First-principles data

MS-PBEl gives Hf₂CoRh [P4/mmm] a calculated band gap of 0.00 eV.